At the HSE06 hybrid DFT level, a S–Ge defect pair (SC–GeSi) in 4H-SiC shows a total magnetization for charge state q = +2 of 0 μ_B, a total magnetization for charge state q = +1 of 1 μ_B and a total magnetization for charge state q = 0 of 0 μ_B.
At the r2SCAN meta-GGA level, the (100) surface of Cr4Al11 (P-1) (ending in half a plane of Al over Al and 2 Al) shows a surface energy per unit area of 1.43 J m⁻².
At the r2SCAN with HSE06 band edges level, an O vacancy (VO) in Al1 La3 O6 (#36) (site 8b at 0.16 0.01 0.27) shows a trap level E_t − E_v (-1/-2) of 5.39 eV and a trap depth E_c − E_t (-1/-2) of 0.41 eV.
At the HSE06 hybrid DFT level, S2 Si1 (#14) shows a calculated band gap of the monolayer of 4.55 eV.
According to r2SCAN with HSE06 band edges, Zn on the Li site (ZnLi) in Li2 O2 Pd1 (#71) (in the growth that favours it most) (remark: further charges may be stable) has a formation energy (charge +1, Fermi level at VBM) of -0.25 eV and a formation energy (charge 0, Fermi level at VBM) of 1.94 eV.
According to CCSD(T) embedded in RPA+, Cu migration by the interstitial mechanism in SnO2 (rutile, charge +1) (remark: In this method r2SCAN's two structures are level within 0.03 eV, so they probably aren't its own minimum and saddle, and its own barrier may be higher; this method missed its lab check) has an E_m along [0 0 1] of 0.00 eV.
According to r2SCAN+rVV10, Bi1 Lu1 Se3 (#160) has a calculated band gap of the monolayer of 1.67 eV and a calculated smallest direct gap of the isolated layer of 1.87 eV.
According to r2SCAN+rVV10, a Cd1 Te3 Zn2(101) slab (#9) (Te termination above CdZn₂Te) has an average surface formation energy of 0.41 J m⁻² and a mean tensile surface stress τ (in-plane average) of 0.3 N/m.
According to r2SCAN meta-GGA, YTi2O5 (Pmmn) has a calculated direct gap E_g^dir of 0.25 eV.
According to r2SCAN with HSE06 band edges, Cl on O's site in Pb5O4(SO4) (P21/c) (site 4e at 0.14 0.67 0.21) (remark: further charges may be stable) has a number of singly occupied orbitals in the +1 charge state of 0.00 and a number of singly occupied orbitals in the 0 charge state of 1.
According to r2SCAN meta-GGA, the (10-1) surface of Li2Cu2TeO6 (C2/m) (ending in O over 2 O) has a surface energy per unit area of 0.84 J m⁻².
At the HSE06 hybrid DFT level, a N–F defect pair (NO–FO) in monoclinic Ga₂O₃ shows a trap level E_t − E_v (+2/+1) of 1.20 eV, a trap depth E_c − E_t (+2/+1) of 2.99 eV, a trap level E_t − E_v (+1/0) of 1.81 eV and a trap depth E_c − E_t (+1/0) of 2.38 eV.
According to r2SCAN with HSE06 band edges, Si on Mg's site in chalcopyrite MgSiP2 (I-42d) (remark: further charges may be stable) has a PL band width W(300 K) for hole capture by the +1 state of 0.34 eV.
At the r2SCAN with HSE06 band edges level, Mg on the Si site (MgSi) in alpha-Si₃N₄ (site 6c at 0.09 0.83 0.29, in the growth that favours it most) (remark: further charges may be stable) shows a defect formation energy with E_F halfway between the VBM and CBM of 1.94 eV.
According to r2SCAN meta-GGA, a Cu2 In2 Mg1 S5(201̄) slab (#8) (a half-occupied layer of Cu termination above S, from the bulk band edges) has a conduction band minimum below the vacuum level of 5.26 eV.
According to r2SCAN+U, a random alloy of Cr₀.₅V₁.₅WO₆ (#136) has a mean nearest-neighbor V–O bond distance of 2.01 Å and a mean nearest-neighbor Cr–O bond distance of 1.99 Å.